DFT results

Within DD-r2SCANH with spin-orbit coupling, Mg₅SeS₄ (space group C2/m, no. 12) is found to have an excess of the least direct gap over the band gap by DD-r2SCANH of 0.15 eV. BeB₂C₂ (space group Pmmn, no. 59) (gap: HSE06, wavelength: 248, period: 100, width: 30, height: 200) was studied in Meep, on r2SCAN with the gap of HSE06, where its wire-grid extinction ratio at 248 nm equals 59.8 dB and its wire-grid transmittance at 248 nm equals 29 %. Within r2SCAN+rVV10, Ba2MgIn3 (space group Cm) is found to have a calculated band gap of 0.00 eV. Within Meep, on r2SCAN, Lu₂Ru₂O₇ (space group Fd3̄m, no. 227) (gap: own, wavelength: 248, period: 100, width: 30, height: 150) is found to have a wire-grid extinction ratio at 248 nm of 18.3 dB and a wire-grid transmittance at 248 nm of 55 %.